DFT results

Calculations on a neutral arsenic antisite on the gallium site (site 2 of 3) in Ga3P2As in Cc (vs. pure elements, 36 atoms/cell) with r²SCAN+D3(BJ) yield a formation energy of 2.81 eV.
Calculations on a neutral vacant tantalum site (next to 4 Ir, 4 Rh and 4 Ta) in Ta3IrRh2 in P4/mmm (vs. pure elements, 24 atoms/cell) with DFT-HSE06 (remark: doubtful: it includes the strain energy of another functional's geometry) yield a formation energy of 2.65 eV.
With PET-MAD-S 1.6 (machine-learned potential), we obtain for a neutral tungsten antisite on the molybdenum site in ordered W0.25Mo0.75 in Pm-3n (in the tungsten-rich limit, using a cell of 32 atoms) a formation energy of 0.16 eV.
With mBEEF, we obtain for a neutral titanium interstitial in TiMo3Te8 in P-6m2 (vs. pure elements, 36 atoms/cell) (remark: doubtful: it includes the strain energy of another functional's geometry) a formation energy of 0.98 eV.